DFT results

Calculations on Pb₂CaNAs in P4/mmm with TASK yield a density of states within about 0.2 eV of the Fermi level of 0.302 states/eV per atom.

With RS-DDH, we obtain for SrBiSbB₂O₇ in R3 a calculated smallest direct gap of 4.623 eV.

With DFT-PBEsol, we obtain for Sr₂Cu₂ZnO₂Se₂ in I4/mmm a volume of 16.4 Å³/atom.

With DSH, we obtain for Mg₂Sb₂O₇ in P1̄ a calculated band gap of 5.07 eV.

Calculations on Pb₇S₃SeTe₃ in R3m with DFT-HSE06 yield a calculated band gap of 0.71 eV.

With SevenNet-0 (machine-learned potential), we obtain for IrNi3 in C2/m a lowest optical phonon at the zone centre (negative if imaginary) of 104.1 cm⁻¹.

Calculations on CeV₂ in P6/mmm with DFT-r2SCAN yield a lowest optical phonon at the zone centre (negative if imaginary) of -108.7 cm⁻¹.

Calculations on C₂H₆Hg in P2₁/c with HSE06+D3 (remark: doubtful) yield a mean electron effective mass of 1.03 m_e.

With r2SCAN+D3(BJ), we obtain for C₄Br₄S₃ in P1̄ a calculated band gap of 1.52 eV.

Calculations on HfW₂Se₈ in P3̄m1 with vdW-DF2 yield a lowest optical phonon at the zone centre (negative if imaginary) of -28.74 cm⁻¹.

With DFT (LDA), we obtain for Ag₄Cl₂IBr in Aem2 a hole mass (harmonic mean over directions) of 0.622 m_e.

Calculations on Na₂La₂BiCl₅ in I4/mmm with r2SCAN+D3(BJ) yield a calculated smallest direct gap of 0.303 eV.

Calculations on RbNdO₂ in R3̄m with DFT-PBEsol yield a formation energy of -2.64 eV/atom.

Calculations on UWN₄ in P4/mmm (biaxially strained by +1.5% in the (001) plane) with DFT-r2SCAN yield a lattice constant a of 3.650 Å, a lattice constant c of 5.029 Å, a density of 11.85 g/cm³, a mean distance to the nearest neighbour of 2.193 Å, a shortest distance from N to its first shell of neighbours of 2.181 Å and a longest distance from N to its first shell of neighbours of 2.640 Å.

Calculations on RbLiIrCl₆ in P3̄1m with DFT-r2SCAN yield a density of states within about 0.4 eV of the Fermi level of 0.344 states/eV per atom and an energy relative to the P312 order of 186.7 meV/atom.

With r2SCAN+D3(BJ)-ATM, we obtain for C₃H₅N₉ in P1̄ (biaxially strained by +1.5% in the (001) plane) a hole mass (harmonic mean over directions) of 5.540 m_e, an energy relative to the unstrained cell of 0.537 meV/atom and a mean in-plane stress, positive in tension of 0.557 GPa.

Calculations on Ti₂RuNiBi₂ in I4̄2d with MACE-MPA-0 (machine-learned potential) yield a lowest optical phonon at the zone centre (negative if imaginary) of 65.32 cm⁻¹.

Calculations on C8H12 in C2/c (at 2 GPa) with PET-MAD-S 1.6+D3(BJ) (machine-learned potential) yield a lowest optical phonon at the zone centre (negative if imaginary) of 79.03 cm⁻¹.

With PET-MAD-S 1.6 (machine-learned potential), we obtain for PbMgZn2Te4 in P3m1 a lowest optical phonon at the zone centre (negative if imaginary) of 10.38 cm⁻¹.

Calculations on HfZr₃Pt₄Pd₈ in I4/mmm with DFT-HSE06 yield a volume of 15.9 Å³/atom.

With DFT (LDA), we obtain for Mo2SSe3 in P3m1 a formation energy of -0.82 eV/atom.

Calculations on Sr₂Ca₂Sb₂Te in I4/mmm with DFT-r2SCAN (remark: doubtful) yield a mean electron effective mass of 0.34 m_e.

Calculations on TiSn₃S₈ in R3̄m (biaxially strained by -1% in the (112̄0) plane) with DFT-PBEsol yield an energy relative to the unstrained cell of 1.507 meV/atom and a mean in-plane stress, positive in tension of -0.907 GPa.

With PET-MAD-S 1.6 (machine-learned potential), we obtain for Ni₂AuSn₄ in R3̄m a volume of 19.7 Å³/atom.